## β-N4Si3, defect pair of substitutional Ge on the Si site and substitutional C on the Si site (Ge_{Si}–C_{Si}), charge +1, spin 1/2, about C1 symmetry, nucleus: Si with 4 N at 1.72 to 1.73 Å, 1.72 Å from the atom with the most spin
HSE06 results
net spin on the atom (in its Voronoi cell): 0.011 electrons
net s spin on the atom (in its PAW sphere): -0.003 electrons
net p spin on the atom (in its PAW sphere): -0.006 electrons
net d spin on the atom (in its PAW sphere): 0.010 electrons

## HfO2 in No. 29, defect pair of substitutional Y on the Hf site and substitutional Ta on the Hf site (Y_{Hf}–Ta_{Hf}), charge -1, spin 1/2, about C1 symmetry, nucleus: Hf with 7 O at 2.04 to 2.24 Å, 3.47 Å from the atom with the most spin
PBEsol on HSE06 geometries results
remark: the electron may be partly the host's own
net spin on the atom (in its Voronoi cell): 0.009 electrons

## A-type La2O3, defect pair of substitutional Hf on the La site and substitutional Hf on the La site (Hf_{La}–Hf_{La}), charge +1, spin 1/2, about C1 symmetry, nucleus: La with 7 O at 2.38 to 3.04 Å, 3.48 Å from the atom with the most spin, mean of 2 alike
HSE06 results
remark: this charge is never the stable one
net spin on the atom (in its Voronoi cell): 0.107 electrons
net s spin on the atom (in its PAW sphere): 0.001 electrons
net p spin on the atom (in its PAW sphere): 0.004 electrons
net d spin on the atom (in its PAW sphere): 0.042 electrons
net f spin on the atom (in its PAW sphere): 0.011 electrons

## c-In2O3, defect pair of substitutional Zn on the In site and substitutional Ga on the In site (Zn_{In}–Ga_{In}), charge 0, spin 1/2, on the In site with 6 O at a mean 2.18 Å and the In site with 6 O at a mean 2.19 Å, about C1 symmetry, nucleus: In with 6 O at 2.13 to 2.27 Å, 4.83 Å from the atom with the most spin
r2SCAN on HSE06 geometries results
remark: a lower, rearranged state exists
net spin on the atom (in its Voronoi cell): 0.001 electrons

## ordered Hf0.5Zr0.5O2 in No. 7, substitutional S on the O site (S_{O}), polar orthorhombic phase, Hf and Zr in alternate (001) planes, charge -1, spin 1/2, on the O site with 1 Hf and 2 Zr at a mean 2.11 Å, about C1 symmetry, nucleus: Zr with 7 O at 2.09 to 2.22 Å, 3.19 Å from the atom with the most spin
DD-PBE0 on HSE06 geometries results
net spin on the atom (in its Voronoi cell): 0.175 electrons

## GaN, defect pair of substitutional Fe on the Ga site and substitutional As on the N site (Fe_{Ga}–As_{N}), charge +2, spin 5/2, about Cs symmetry, nucleus: Ga with 4 N at 1.91 to 1.98 Å, 2.78 Å from the atom with the most spin
DD-PBE0 on HSE06 geometries results
remark: a state with opposed spins is lower; not HSE06's ground state
net spin on the atom (in its Voronoi cell): 0.003 electrons

## zinc-blende InP in F-43m, C on P's site next to Cd on In's site, charge -1, spin 1/2, about C3v symmetry, nucleus: P with 4 In at 2.55 to 2.61 Å, 3.93 Å from the atom with the most spin, mean of 3 alike
DD-PBE0 on HSE06 geometries results
net spin on the atom (in its Voronoi cell): 0.044 electrons

## zinc-blende Si0.5Ge0.5, substitutional Hg on the Si site (Hg_{Si}), an ordered alloy, charge -1, spin 1/2, about Cs symmetry, nucleus: Ge with 3 Si at 2.37 to 2.38 Å and 1 Hg at 2.63 Å, with the most spin
DD-PBE0 on HSE06 geometries results
remark: sensitive to the k-mesh
net spin on the atom (in its Voronoi cell): 0.241 electrons

## MgO, substitutional Hg on the Mg site (Hg_{Mg}), charge +1, spin 1/2, about D4h symmetry, nucleus: Hg with 6 O at 2.17 to 2.29 Å, part of the defect and with the most spin
r2SCAN on HSE06 geometries results
net spin on the atom (in its Voronoi cell): 0.228 electrons

## GaP, substitutional Au on the Ga site (Au_{Ga}), charge +1, spin 3/2, about Td symmetry, nucleus: Ga with 4 P at 2.36 Å, 9.44 Å from the atom with the most spin, mean of 4 alike
PBEsol on HSE06 geometries results
remark: the ground state is unsure; a mean over unlike nuclei or directions; not a gapped ground state in this method
net spin on the atom (in its Voronoi cell): 0.001 electrons

## wurtzite ZnO in P63mc, vanadium (V, which isn't a vacancy) on Zn's site, charge +1, spin 1, about C3v symmetry, nucleus: V with 4 O at 1.91 to 1.92 Å, part of the defect and with the most spin
PBEsol on HSE06 geometries results
net spin on the atom (in its Voronoi cell): 1.668 electrons

## sapphire (Al2O3), defect pair of substitutional La on the Al site and substitutional La on the Al site (La_{Al}–La_{Al}), charge +1, spin 1/2, about C1 symmetry, nucleus: Al with 6 O at 1.81 to 1.97 Å, 1.97 Å from the atom with the most spin
r2SCAN on HSE06 geometries results
net spin on the atom (in its Voronoi cell): 0.002 electrons

## 4H-CSi, defect pair of substitutional Mg on the Si site and substitutional Mg on the Si site (Mg_{Si}–Mg_{Si}), 4H polytype, charge 0, spin 2, on the hexagonal site of Si and the quasi-cubic site of Si, about C1 symmetry, nucleus: Si with 4 C at 1.84 to 1.88 Å, 3.89 Å from the atom with the most spin
DD-PBE0 on HSE06 geometries results
remark: a state with opposed spins is lower; the ground state is unsure
net spin on the atom (in its Voronoi cell): 0.010 electrons

## diamond (C), Mo substitutional (Mo_{C}), charge +1, spin 1/2, about C2v symmetry, nucleus: C with 3 C at 1.50 to 1.54 Å and 1 Mo at 1.86 Å, 1.86 Å from the atom with the most spin, mean of 2 alike
r2SCAN on HSE06 geometries results
net spin on the atom (in its Voronoi cell): 0.014 electrons

## diamond cubic Si in Fd-3m, Pt on Si's site next to Se on Si's site, charge 0, spin 1, about C3v symmetry, nucleus: Se with 3 Si at 2.42 Å and 1 Pt at 2.50 Å, part of the defect, 2.5 Å from the atom with the most spin
PBEsol on HSE06 geometries results
remark: the ground state is unsure; a mean over unlike nuclei or directions; not a gapped ground state in this method; sensitive to the k-mesh
net spin on the atom (in its Voronoi cell): 0.047 electrons

## monoclinic Ga2O3, substitutional Re on the Ga site (Re_{Ga}), charge +3, spin 1/2, on the Ga site with 6 O at a mean 2.00 Å, about Cs symmetry, nucleus: Re with 6 O at 1.86 to 2.02 Å, part of the defect and with the most spin
PBEsol on HSE06 geometries results
net spin on the atom (in its Voronoi cell): 0.669 electrons

## diamond-cubic Ge in Fd-3m, N on Ge's site next to interstitial O, at the measured lattice, charge 0, spin 1/2, about C1 symmetry, nucleus: Ge with 4 Ge at 2.45 Å, 4.01 Å from the atom with the most spin
r2SCAN on HSE06 geometries results
net spin on the atom (in its Voronoi cell): 0.036 electrons

## zinc-blende GaAs in F-43m, Ga on As's site next to a vacancy of As, charge 0, spin 1/2, about C1 symmetry, nucleus: Ga with 3 As at 2.47 to 2.50 Å and 1 Ga at 2.58 Å, 2.58 Å from the atom with the most spin
DD-PBE0 on HSE06 geometries results
net spin on the atom (in its Voronoi cell): 0.117 electrons

## m-O2Zr, defect pair of substitutional Ta on the Zr site and substitutional Al on the Zr site (Ta_{Zr}–Al_{Zr}), charge +1, spin 1/2, about C1 symmetry, nucleus: Ta with 7 O at 1.95 to 2.26 Å, part of the defect, 4.04 Å from the atom with the most spin
HSE06 results
remark: a lower, rearranged state exists
net spin on the atom (in its Voronoi cell): 0.000 electrons

## N2OSi2 in No. 36, defect pair of an O-on-N antisite defect and substitutional B on the Si site (O_{N}–B_{Si}), charge +1, spin 1/2, about C1 symmetry, nucleus: Si with 1 O at 1.60 Å and 3 N at 1.69 to 1.82 Å, 1.82 Å from the atom with the most spin
HSE06 results
net spin on the atom (in its Voronoi cell): -0.006 electrons
net s spin on the atom (in its PAW sphere): -0.003 electrons
net p spin on the atom (in its PAW sphere): -0.008 electrons
net d spin on the atom (in its PAW sphere): 0.001 electrons

## zircon-type O4SiZr, substitutional Y on the Zr site (Y_{Zr}), charge 0, spin 1/2, about C1 symmetry, nucleus: Y with 8 O at 2.22 to 2.39 Å, part of the defect, 4.83 Å from the atom with the most spin
HSE06 results
remark: the defect's images may have set the spin's place
net spin on the atom (in its Voronoi cell): 0.002 electrons
net p spin on the atom (in its PAW sphere): 0.003 electrons
net d spin on the atom (in its PAW sphere): 0.001 electrons

## low quartz (O2Si), defect pair of a Cu interstitial defect and substitutional S on the O site (Cu_{i}–S_{O}), charge 0, spin 1/2, about C1 symmetry, nucleus: Cu with 2 O at 2.15 to 2.22 Å, 1 S at 2.22 Å and 1 Si at 2.26 Å, part of the defect and with the most spin
PBEsol on HSE06 geometries results
remark: this charge is never the stable one
net spin on the atom (in its Voronoi cell): 0.319 electrons

## cubic Y2O3 in Ia-3, N on O's site next to a vacancy of O, charge 0, spin 1/2, about C1 symmetry, nucleus: Y with 4 O at 2.20 to 2.34 Å and 1 N at 2.25 Å, 4.25 Å from the atom with the most spin
DD-PBE0 on HSE06 geometries results
net spin on the atom (in its Voronoi cell): 0.165 electrons

## hafnon (HfO4Si), defect pair of a H interstitial defect and substitutional La on the Hf site (H_{i}–La_{Hf}), charge +1, spin 1/2, about C1 symmetry, nucleus: Si with 4 O at 1.61 to 1.66 Å, 2.83 Å from the atom with the most spin
PBEsol on HSE06 geometries results
remark: the defect's images may have set the spin's place
net spin on the atom (in its Voronoi cell): -0.002 electrons

## rutile O2Sn in No. 136, substitutional Au on the Sn site (Au_{Sn}), charge -1, spin 1, about D2h symmetry, nucleus: Sn with 6 O at 2.02 to 2.08 Å, 3.73 Å from the atom with the most spin, mean of 4 alike
PBEsol on HSE06 geometries results
remark: the ground state is unsure
net spin on the atom (in its Voronoi cell): 0.007 electrons